At the HSE06 with spin–orbit coupling level, electrons as charge carriers in W2Ca3N6 in I4/mmm shows a thermoelectric power (TEP) at 300 K with doping of 1e+20 per cubic centimetre of -2 uV/K and a thermoelectric power (TEP) at 300 K with doping of 1e+21 per cubic centimetre of -7 uV/K.